First-principles data

Task: estimate the hybrid DFT (HSE06) result for Ag2SiS3 (Cc).
Answer: energy of formation -0.5 eV/atom

Task: estimate the DFT (PBEsol) result for rhombohedral Hg4 Mg3 Se7 (R3m).
Answer: energy of formation -0.6 eV/atom

Task: estimate the hybrid DFT (HSE06) result for Sc4CoPd2Zn (R-3m).
Answer: energy of formation -0.6 eV/atom

Task: estimate the RPA@r2SCAN result for cubic Li1 Mg1 Pb1 Pt1 (F-43m).
Answer: energy of formation -0.5 eV/atom

Task: estimate the hybrid DFT (HSE06) result for tetragonal Hf1 Nb2 Ru6 Ta3 (P4mm).
Answer: energy of formation -0.5 eV/atom

Task: estimate the DFT (r2SCAN) result for tetragonal Al4 As1 In1 P4 (I-4).
Answer: energy of formation -0.6 eV/atom

Q: What does DFT (PBEsol) give for rhombohedral Ge4 S1 Sn1 Te4 (R-3m)?
A: The energy of formation is -0.1 eV/atom.

Task: estimate the DFT (PBEsol) result for cubic Ca1 O4 Sr3 (Pm-3m).
Answer: energy of formation -2.8 eV/atom

Task: estimate the hybrid DFT (HSE06) result for tetragonal Li2 Mg1 S4 Ti1 (I-42m).
Answer: energy of formation -1.4 eV/atom

Task: estimate the DFT (PBEsol) result for rhombohedral Cl6 Hg1 Mn1 Na2 (R3) (in the ferromagnetic phase).
Answer: energy of formation -1.2 eV/atom

Task: estimate the DFT (r2SCAN) result for cubic Ru3 Ti1 (Pm-3m).
Answer: energy of formation -0.2 eV/atom

Q: What does DFT (r2SCAN) give for tetragonal Ba2 In1 Mg4 Sn3 (P-4m2)?
A: The energy of formation is -0.5 eV/atom.